Computed values

| compound | space group | theory | bandgap calculated with spin–orbit coupling (SOC) [eV] |
|---|---|---|---|
| Pt4RhNb | Cmmm, #65 | r²SCAN | 0.00 |
| TaNb6Sb | Amm2 | r²SCAN | 0.00 |
| CmTeCl | P4/nmm | r2SCAN+rVV10 | 0.18 |
| Au2NpCsSb2 | P-3m1, #164 | r2SCAN+rVV10 | 0.00 |
| CaAl2Sn2 | P-3m1 | HSE06 | 0.00 |
| Tl2AgPdCl6 | I4/m | r2SCAN+rVV10 | 0.00 |
| VNi3Pt | Cm | r²SCAN | 0.00 |
| ZnPd12Hf3 | P4/mmm, #123 | r²SCAN | 0.00 |